DFT results

An O atom (bonded to 2 Ga and 1 Zn; 3.03 Å from the defect) at interstitial H (charge -1; as a hydroxyl; nearest metals Ga at 2.4 Å, Zn at 2.5 Å, Zn at 2.5 Å, Zn at 2.7 Å and Ga at 2.7 Å) in amorphous In-Ga-Zn oxide (In:Ga:Zn = 1:3:2) was studied in r²SCAN (remark: not checked against measurements; a learned potential made the glass; metals trap two of the electrons, and in HSE06 such forms are almost never as stable as charge +1; includes a lasting rearrangement of the glass; without the cell's charged background, about 0.2 eV higher per unit of positive charge; with the core hole its sign may differ), where its ΔEB(O 1s, initial state) with respect to the pristine-film O average equals 0.32 eV and its change in the atom's initial-state O 1s binding energy on introducing the defect equals -0.04 eV.